formula	functional	remark	result
Cu (111) coating on polar orthorhombic hafnia-type HfO$_2$ (100)	r2SCAN+rVV10	this method failed a lab check: a work of adhesion's change between two substrates	interface separation energy 0.97 J/m^2; work of adhesion (limited to the metal's work of cohesion) 0.97 J/m^2; angle of contact 118 deg
orthorhombic SrCaGe (001) on an orthorhombic Mg$_2$PN$_3$ (100) substrate	r2SCAN+rVV10	-	work of separation per unit area 0.91 J/m^2; shortest interatomic distance across the interface 2.45 Å; interface dipole potential 0.60 eV
orthorhombic CuTe (001) on a tetragonal PbTiO$_3$ (100) substrate	r2SCAN+rVV10	this method failed a lab check: work of separation	work of separation per unit area 0.41 J/m^2
cubic Nb (100) on an orthorhombic ZnAs (100) substrate	r2SCAN+rVV10	this method failed a lab check: work of separation	work of separation per unit area 3.28 J/m^2
P63mc AlN(0001)A on P63/mmc K3Bi(0001)	r2SCAN+rVV10	-	work of separation per unit area 1.30 J/m^2; shortest interatomic distance across the interface 2.57 Å; interface dipole potential 1.69 eV
Tl (0001) coating on LaScO$_3$ (100)	r2SCAN+rVV10	this method failed a lab check: a work of adhesion's change between two substrates	interface separation energy 0.62 J/m^2; work of adhesion (limited to the metal's work of cohesion) 0.62 J/m^2; angle of contact 71 deg
cubic Pd (100) on a cubic BN (110) substrate	r2SCAN+rVV10	this method failed a lab check: work of separation	work of separation per unit area 1.89 J/m^2
cubic Mo (110) on a hexagonal Re (10$\bar{1}$0) substrate	r2SCAN+rVV10	-	work of separation per unit area 5.66 J/m^2; shortest interatomic distance across the interface 2.45 Å; contact potential difference Φ(Mo) − Φ(Re) -0.09 eV
In (101) coating on LaPO$_4$ (010)	r2SCAN+rVV10	this method failed a lab check: a work of adhesion's change between two substrates	interface separation energy 0.39 J/m^2; work of adhesion (limited to the metal's work of cohesion) 0.39 J/m^2; angle of contact 104 deg
Immm Sr2PdO3(001) on P63/mmc MoTe2(0001)	r2SCAN+rVV10	-	work of separation per unit area 0.42 J/m^2; shortest interatomic distance across the interface 3.32 Å; interface dipole potential -1.00 eV
cubic MgPd (110) on a cubic SiGe (110) substrate	r2SCAN+rVV10	this method failed a lab check: work of separation	work of separation per unit area 2.39 J/m^2
TaN (10$\bar{1}$0) [P$\bar{6}$2m] on a hexagonal Hf$_3$Al$_3$C$_5$ (0001) substrate	r2SCAN+rVV10	-	work of separation per unit area 3.91 J/m^2; shortest interatomic distance across the interface 1.86 Å; contact potential difference Φ(TaN) − Φ(Hf$_3$Al$_3$C$_5$) 1.46 eV